At the PBEsol level, triclinic PdFe$_3$CuNi$_2$ intermetallic (P1) shows a net magnetization of 1.36 Bohr magnetons per atom.

At the HSE12+SOC level, the (010) surface of orthorhombic barium magnesium germanide Ba$_3$MgGe$_2$ (Ibam) (7.7 Å thick film) (remark: doubtful: it includes the strain energy of another functional's geometry) shows a γ$_{surf}$ of 0.41 J m-2.

According to PBEsol, GdInS2 (R-3m) has a net magnetization of 1.75 Bohr magnetons per atom.

According to r2SCAN, Hf substituting for Zr (site 4 of 4) in Zr5Te6 (P-3m1) (1 in 15) has an a-axis length of 11.81 angstrom, a c lattice constant of 7.146 angstrom, an average distance from the impurity site to the 11 nearest atoms of 3.250 angstrom and a ΔV$_{atom}$/V$_{atom}$ of -0.219 %.

At the PBEsol level, the (110) surface of NiCuZnAl (P4mm) (6.1 Å film) shows a γ$_{surf}$ of 1.57 J m-2.

At the LDA level, orthorhombic V$_5$Sn intermetallic (Cmmm) shows an average DOS within approximately ±0.2 eV of the Fermi level of 0.950 states/eV per atom.

According to PBEsol, the (10$\bar{1}$0) surface of hexagonal CrIr$_2$ intermetallic (P$\bar{6}$2m) (18.5 Å thick film) has an average DOS within approximately ±0.2 eV of the Fermi level of 1.023 states/eV per atom, a near-E$_F$ spin polarization of 7.77 % and a largest local spin magnetic moment μ$_{spin}$ of 2.112 μ_B.

According to r2SCAN, a neutral H interstitial in zinc-blende gallium antimonide (F$\bar{4}$3m) (cell size N$_{atoms}$ = 32) (remark: doubtful) has a net spin magnetisation per cell of 0.004 μ_B and a largest local spin magnetic moment μ$_{spin}$ of 0.001 μ_B.